DFT results

Compound, Space group, Theory, Result
Cl3 Pd1 Tl1, "Pm-3m, No. 221", r²SCAN, field gradient Vzz (Tl) 0.00 ×10²¹ V/m²; field gradient Vzz (Pd) 0.00 ×10²¹ V/m²; field gradient Vzz (Cl) 22.1 ×10²¹ V/m²; field gradient's asymmetry (Cl) 0.00; quadrupole coupling size (Cl) 43.6 MHz; highest NQR line (Cl) 21.8 MHz
K4Li2TiGe4O13, P4nc, r²SCAN, field gradient Vzz (Ge) -9.39 ×10²¹ V/m²; field gradient's asymmetry (Ge) 0.71; quadrupole coupling size (Ge) 44.5 MHz; highest NQR line (Ge) 7.10 MHz
Bi1 Pt2, "C2/m, No. 12", r²SCAN, field gradient Vzz (Bi) 24.3 ×10²¹ V/m²; field gradient's asymmetry (Bi) 0.34; quadrupole coupling size (Bi) 248 MHz; highest NQR line (Bi) 41.0 MHz
C6H28As4N2O20Zn4, "P-1, No. 2", r2SCAN+rVV10, field gradient Vzz (N) -3.49 ×10²¹ V/m²; field gradient's asymmetry (N) 0.10; quadrupole coupling size (N) 1.72 MHz; highest NQR line (N) 1.34 MHz